Computed values

crystal, space group, theory, result
MgTi2V, P4/mmm, r²SCAN, unsigned quadrupole coupling constant (QCC) of Ti 5.31 MHz; highest ν_NQR(Ti) 1.14 MHz; electric field gradient (EFG) V_zz at vanadium nuclei 3.78 ×10²¹ V/m²; V quadrupolar asymmetry parameter η_Q 0.00; unsigned quadrupole coupling constant (QCC) of V 4.75 MHz; highest ν_NQR(V) 1.02 MHz
Sc2Ni3Ge, P63/mmc, r²SCAN, unsigned quadrupole coupling constant (QCC) of Ni 6.47 MHz; highest ν_NQR(Ni) 3.58 MHz; electric field gradient (EFG) V_zz at germanium nuclei -1.03 ×10²¹ V/m²; Ge quadrupolar asymmetry parameter η_Q 0.00; unsigned quadrupole coupling constant (QCC) of Ge 4.90 MHz; highest ν_NQR(Ge) 0.817 MHz
Cr2ZnC, P6_3/mmc, r²SCAN, unsigned quadrupole coupling constant (QCC) of Zn 19.5 MHz; highest ν_NQR(Zn) 5.86 MHz; electric field gradient (EFG) V_zz at carbon nuclei 0.60 ×10²¹ V/m²; C quadrupolar asymmetry parameter η_Q 0.04
AgSb2TeS3, R-3m, r2SCAN+rVV10, unsigned quadrupole coupling constant (QCC) of S 1.88 MHz; highest ν_NQR(S) 1.00 MHz
RbNaAgF6, C2, r²SCAN, unsigned quadrupole coupling constant (QCC) of Na 2.10 MHz; highest ν_NQR(Na) 1.10 MHz; electric field gradient (EFG) V_zz at silver nuclei -19.6 ×10²¹ V/m²; Ag quadrupolar asymmetry parameter η_Q 0.02
ScZr2Ti3N6, C2/m, r²SCAN, unsigned quadrupole coupling constant (QCC) of Zr 3.51 MHz; highest ν_NQR(Zr) 0.986 MHz
Sr2Pd2Ga, Fdd2, r²SCAN, unsigned quadrupole coupling constant (QCC) of Pd 164 MHz; highest ν_NQR(Pd) 45.6 MHz; electric field gradient (EFG) V_zz at gallium nuclei -5.16 ×10²¹ V/m²; Ga quadrupolar asymmetry parameter η_Q 0.42; unsigned quadrupole coupling constant (QCC) of Ga 21.3 MHz; highest ν_NQR(Ga) 11.0 MHz
CsNaMnCl6, P312, r2SCAN+U+rVV10, unsigned quadrupole coupling constant (QCC) of Na 1.30 MHz; highest ν_NQR(Na) 0.649 MHz; electric field gradient (EFG) V_zz at manganese nuclei -0.092 ×10²¹ V/m²; Mn quadrupolar asymmetry parameter η_Q 0.00; unsigned quadrupole coupling constant (QCC) of Mn 0.734 MHz; highest ν_NQR(Mn) 0.220 MHz